Simulation summary

When monoclinic potassium lead plutonium bromide KPb2PuBr8 (P2/m, No. 10) is calculated with r2SCAN+U, the V/N is 38 Å3/atom.
We ran r2SCAN+rVV10 shifted to the HSE06 gap on monoclinic protactinium sulfide PaS3 (P21/m, No. 11) and found that its static refractive index n(0) is 3.16, its electronic part of the relative permittivity (εel) is 9.96, its refractive index n (λ = 589 nm) is 4.24, its static electronic birefringence is 0.723, its birefringence Δn at 589 nm is 1.829 and its threshold energy for direct absorption of 1 per micrometer is 1.92 eV.